Calculated properties

GGA-PBEsol gives a 2D sheet of ZrWS4 a work function φ of 5.37 eV.